DFT results

Formula & Symmetry & Theory & Remark & Mixing energy relative to MgSe and CaSe in the Fm3̄m structure [meV per atom] \\
\hline
CaMg3Se4 & Pm-3m & PBE0 & doubtful: it includes the strain energy of another functional's geometry & 57.87 \\